tantalum(IV) carbide in Fm-3m, no. 225, in tension along [110], other stresses relaxed by PBEsol (remark: not checked against measurements; in r2SCAN an instability sets in before the peak) -> nominal tensile strain at the stress maximum 37.5 %
a-In–Ga–Zn–O with cation ratio In:Ga:Zn = 1:4:1, O atom (bonded to 2 Ga and 1 Zn; 3.91 Å from the defect) at interstitial H (charge +1; as a hydroxyl; nearest metals Ga at 2.3 Å, Ga at 2.4 Å, Ga at 2.7 Å, Ga at 3.0 Å and Ga at 3.0 Å) by r2SCAN (remark: such values missed their lab check; a learned potential made the glass) -> ¹⁷O quadrupolar coupling constant C_Q 4.37 MHz, EFG tensor asymmetry 0.82
Si(100)-(2×1), with one H on each dimer atom, surface Si atom (bonded to 3 Si, and to Cu of the adsorbate; 0.1 Å below the adsorbate-free surface's top heavy atom) beside the adsorbed product of the step Si-H* + Cu(dmap)2 → Si-Cu(dmap)* + Hdmap (dmap = 1-dimethylamino-2-propoxo), coverage 0.85 per nm² by r2SCAN ΔSCF on r2SCAN+rVV10 geometries (remark: its lab check passed, but had no case like this; the product may have lower forms) -> Si 2p3/2 core-level binding energy (CLBE, from the surface's pre-adsorption vacuum level, aligned to one measured peak) 103.65 eV, Si 2p3/2 BE shift from the substrate signal -0.20 eV, initial-state contribution to the Si 2p3/2 core-level shift relative to the substrate peak -0.10 eV, relaxation contribution to the Si 2p3/2 chemical shift with respect to the substrate peak -0.10 eV
interstitial La in amorphous La2Si2O7, mean over cells' lowest sites by PBEsol on r2SCAN geometries (remark: not checked against measurements; a learned potential made the glass) -> transition level ε(+3/+1) measured from the VBM 3.22 eV
bare Co(0001) surface, ordered monolayer of the carboxylic acid C13H10O2 (R-COOH → RCOO* + ½ H2, R = biphenyl-4-yl), 3.81 molecules per nm², 2 per cell by optB88-vdW on rev-vdW-DF2 geometries (remark: not checked against measurements; noisy by about 0.05 eV) -> work function of the bare surface 5.23 eV
bare, unpassivated NiSi(010) (space group No. 62, Pnma setting, b shortest), intact adsorbed SiH3(NMe2), coverage 0.89 per nm² by r2SCAN on r2SCAN+rVV10 geometries (remark: the thin slab distorts; the surface is metastable, as it has a lower form) -> Φ (with adsorbate) 3.75 eV
the reaction Ir(C2H4)(acac)* → Ir(acac)* + C2H4* on Ir(100), acac: acetylacetonate by RPBE//rev-vdW-DF2 (remark: this method puts whole depositions too far uphill) -> surface reaction energy ΔE, each adsorbate in its own cell 0.18 eV
baddeleyite-type hafnium(IV) oxide, W-Zr pair (W_Hf–Zr_Hf), charge 0, spin 1, about C1 symmetry, nucleus: Hf with 7 O at 2.04 to 2.25 Å, 3.42 Å from the atom with the most spin by r2SCAN on HSE06 geometries (remark: hardly checked against measurements for such a metal; the isotropic part lacks core polarization) -> Hf-177 isotropic HFCC 8.21 MHz, dipolar ¹⁷⁷Hf hyperfine coupling constant T (A∥ = a_iso + 2T) 0.24 MHz
platinum dialuminide in Fm-3m, no. 225, I interstitial defect (I_i), I takes a site of Pt and pushes that atom out, under 1 bar of I2, if no compound forms by PBEsol on rescaled r2SCAN geometries (remark: not checked against measurements; the lowest interstitial has a host atom off its site, which may take a high barrier to reach; in the undisturbed crystal it would dissolve less, bind to vacancies much more strongly and perhaps move faster) -> log10 of the iodine solubility (atoms per host atom) at 100 °C -28.3, log10 of the iodine solubility (atoms per host atom) at 400 °C -17.5, log10 of the iodine solubility (atoms per host atom) at 800 °C -12.5
gas-phase oxidative addition of CH3CH2I to IrH(CO)3 to form IrH(C2H5)I(CO)3 by CCSD(T)//ωB97X-D3(BJ) (remark: the same calculation in ωB97M-V missed its lab check on activation energies; backside and radical paths weren't searched; its basis overbinds saddles with such heavy atoms, so the barrier is probably too low) -> enthalpy of the singlet transition state relative to the separated reactants at 298 K 100.8 kJ mol⁻¹
near-interface O vacancy in Al2SiO5/GaN(0001), 0.8 Å into the amorphous Al2SiO5 from interface 1, the Ga face, (0001), of GaN against Al2SiO5, total charge 0, reaction: the O vacancy + H2 → 2 H on its cations by r2SCAN+rVV10 (remark: one path at one site in one model; the reactants have a lower arrangement; not checked against measurements) -> energy of the initial state with respect to the neutral site plus free H2 0.82 eV
rutile SnO2 in P42/mnm, Nb on Sn's site next to a vacancy of Sn, charge -2, spin 1/2, about C1 symmetry, nucleus: O with 3 Sn at 2.07 to 2.08 Å, 2.62 Å from the atom with the most spin by r2SCAN on HSE06 geometries (remark: in a test radical the isotropic part was over 25% off the all-electron value) -> isotropic ¹⁷O hyperfine constant A_iso -16.5 MHz, anisotropic part b of the ¹⁷O hyperfine interaction (A∥ = a_iso + 2b) -15.5 MHz
metal-insulator-metal stack (amorphous Al2O3, W(110) electrodes, O excess of 6.2 atoms/nm²), Al atom (bonded to 3 O at 1.73 to 1.78 Å and 1 N at 1.84 Å; bonded to the added N; 3.0 Å into the amorphous Al2O3 from the electrode's outer plane) at N on O's site (1.2 Å outside the electrode's outer plane) in a stack by LAK ΔSCF on r2SCAN geometries (remark: atoms' shifts narrowly missed their lab check; one small model of the interface; the stack has a lower, rebuilt form; the frozen core made Al's shifts 12% off in test molecules) -> Al 2p binding energy shift with respect to the same atom without the defect -0.68 eV
Mo(C6H6)2 on β-Mo2N(001) with both Mo and N atoms in the terminating layer by detailed balance with unit sticking on optB88-vdW//rev-vdW-DF2 (remark: the same calculation in rev-vdW-DF2 missed its lab check on binding energies; an adsorbed state has a lower form, perhaps behind a barrier) -> log10 of the desorption rate constant in s⁻¹ at 200 °C -0.3
bixbyite diindium trioxide, N-H pair (N_O–H_i), net spin 0 μB at charge +2 and 1 μB at charge +1, in a metastable form at charge +2 by r2SCAN (remark: one charge is never the lowest (negative U); from an extrapolated curve; such values missed their lab check) -> reorganisation energy λ for q = +2, starting at the q = +1 equilibrium geometry 1.31 eV, reorganisation energy λ for q = +1, starting at the q = +2 equilibrium geometry 2.94 eV
indium zinc oxide (amorphous, 1 In per 1 Zn), Zn atom (bonded to 3 O and 1 H; to 4 O without the defect; 1.66 Å from the defect) at an O vacancy with one H 2.2 Å away (charge -1; as H on metal; the missing O was bonded to 2 In and 1 Zn; the metals nearest to the vacant site are Zn at 1.7 Å, In at 1.7 Å, In at 1.9 Å, Zn at 3.1 Å and Zn at 3.5 Å) by r2SCAN (remark: such values missed their lab check; a learned potential made the glass; it may ionize in a larger cell; metals trap two of the electrons, and in HSE06 such forms are almost never as stable as charge +1) -> ⁶⁷Zn quadrupolar coupling constant C_Q 29.4 MHz, EFG tensor asymmetry 0.31
V_O–S complex near the a-SiO2/a-InGaZnO4 interface, 0.7 Å into the amorphous InGaZnO4 from interface 2 by HSE06 (remark: one site in one model; one charge is only metastable; the glass itself may hold the carrier; this method missed its lab check) -> defect level (+2/+1) above E_V of a-InGaZnO4 2.64 eV
AlCpI adsorbed on Al-terminated NiAl(100) by rev-vdW-DF2 (remark: an adsorbate's ring lies on the surface, and has nearly left its metal; some starts fell apart, so it may be short-lived) -> net atoms-in-molecules (AIM) charge of the adsorbate -3.05 e, change in work function due to adsorption of one adsorbate per 1.0 nm² -0.07 eV, highest adsorbate normal-mode frequency (harmonic approximation) 2945 cm⁻¹
the first intermediate in the aqueous cleavage of the Si-O bond of SiF-O at a corner of the prism Si6O9, on the edge between its two triangles, whose other corners bear H (a cluster model of SiO2) by acid hydrolysis with H3O⁺, 3 further explicit waters, etchant at 1 mol/L, associative path; at this point: adduct by ωB97M-V/SMD//B3LYP-D4 -> Wiberg bond order between the central Si and the leaving O 0.67, charge of the central Si in Knizia's intrinsic atomic orbital scheme 1.94 e, q_IAO(leaving O) -1.01 e
aqueous-phase reaction of H2O2 with the titanium silicate model cluster TiF3–OSi(OH)3 that breaks the Ti–O bond but preserves the O–O bond, 3 further explicit waters, etchant at 1 mol/L, a path on which the metal first binds the new group by ωB97M-V/SMD//B3LYP-D4 (remark: this method missed its lab check; the metal has fewer neighbors than in many solids, so may react far more easily than its film; the metal may hold too few waters; ωB97M-V's barriers on metals are below measured ones; forms with a further bridge, which can be much lower, were left out) -> gas-phase ΔE_el part of the activation Gibbs energy at 25 °C 81.6 kJ mol⁻¹, ΔΔG‡_solv (continuum model, 25 °C) -45.9 kJ mol⁻¹, zero-point vibrational energy (ZPVE) contribution to the Gibbs energy of activation at 25 °C -2.3 kJ mol⁻¹, thermal enthalpy term in the activation free energy at 25 °C -1.3 kJ mol⁻¹, contribution of the entropy of activation to ΔG‡ at 25 °C (−TΔS‡) 1.8 kJ mol⁻¹
A-type lanthanum sesquioxide, Al-Zr pair (Al_La–Zr_La), charge 0, spin 1/2, about Cs symmetry, nucleus: O with 1 Al at 1.78 Å, 1 Zr at 2.34 Å and 2 La at 2.51 Å, 2.34 Å from the atom with the most spin by r2SCAN on HSE06 geometries (remark: this charge is never the stable one) -> ¹⁷O quadrupole coupling constant -1.47 MHz, ∫(ρ↑ − ρ↓) dV over the atom's Voronoi cell 0.051 electrons
the reaction cyclo[CCCHCHCH]* → CHCHCHCC* on Al-terminated Ni2Al3(10-11) by optB88-vdW//rev-vdW-DF2 (remark: the same calculation in rev-vdW-DF2 missed its lab check) -> activation barrier relative to the adsorbed reactant 1.98 eV
the gas-phase ligand exchange Cu(P(CH3)3)(acac) + Al(CH3)3 → Cu(P(CH3)3)(CH3) + Al(acac)(CH3)2, acac: acetylacetonate by ωB97M-V//ωB97X-D3(BJ) (remark: not checked against measurements) -> ΔH_r(T = 298 K) -114.2 kJ mol⁻¹, Gibbs free energy of the products relative to the reactants at 100 °C and 1 bar -107.5 kJ mol⁻¹, Gibbs free energy of the products relative to the reactants at 200 °C and 1 bar -106.3 kJ mol⁻¹, Gibbs free energy of the products relative to the reactants at 300 °C and 1 bar -105.2 kJ mol⁻¹, Gibbs free energy of the products relative to the reactants at 400 °C and 1 bar -104.2 kJ mol⁻¹
the transition state of the gas-phase protolysis SiH(CH3)3 + CH3CH2OH → Si(CH3)3(OCH2CH3) + H2, singlet path by ωB97X-D3(BJ) -> breaking Si–H bond length 1.80 Å, Mayer bond order of the breaking Si–H bond 0.57, breaking H–O bond length 1.08 Å, Mayer bond order of the breaking H–O bond 0.59, r(Si–O) for the bond being formed 1.92 Å, Mayer bond order of the forming Si-O bond 0.56